Simulation summary

With DFT-r2SCAN, we obtain for Sc<sub>6</sub>Pd<sub>6</sub>CuAl<sub>16</sub> (Fm-3m) (species: N2) a −ΔE<sub>rxn</sub> for N<sub>2</sub> uptake of 6.83 eV per molecule and a relative mass taken up as N<sub>2</sub> in the first step of 2.3 %.